Computed values

crystal	space group	functional	remark	result
Zn2Si2P3Sb	C2	GGA-PBEsol	-	lowest optical phonon at the zone centre (negative if imaginary) 81.53 cm⁻¹
titanium cobalt boride (Ti2Co6B)	Fm-3m	r²SCAN	doubtful: two programs disagree under PBEsol	magnetic moment 0.33 μB per atom